Simulation summary

Task: estimate the r²SCAN result for IrSrO3 in Cmcm.
Answer: magnetic moment per atom 0.19 Bohr magnetons per atom

Q: What does LDA+U give for CdMnCs2Br6 in P-3m1 (1/1 superlattice)?
A: The magnetic moment per atom is 0.50 Bohr magnetons per atom.

Q: What does GGA-PBEsol give for Co2PtNi3 in P3m1?
A: The magnetic moment per atom is 0.95 Bohr magnetons per atom.

Q: What does vdW-DF-cx give for Ni2PtIr3 in P3m1?
A: The magnetic moment per atom is 0.25 Bohr magnetons per atom.